Computed values

Co substituting for Ni at the coincidence interface of NiAl(110) with O-terminated α-quartz SiO2(0001), most stable site, one solute atom per 1.74 nm², matched at 15:8 surface cells, rotated by 30°, SiO2 strained by 2.9% and 0.8%
functional: r2SCAN meta-GGA
remark: an idealized interface, with no sites tried inside the SiO2; the partner has distorted
shortest Co-O distance from the solute: 2.21 Å
shortest Co-Ni distance from the solute: 2.39 Å
shortest Co-Al distance from the solute: 2.40 Å
Bader charge of the Co solute: -0.84 e
Hirshfeld magnetic moment of the Co solute: 1.50 μB
Voronoi volume of the Co solute: 13.7 Å³